DFT results

monoclinic InGaAlSb3 (space group Cm, monoclinic)
functional: MACE-MPA-0 (machine-learned potential)
ΔEf: -0.15 eV atom⁻¹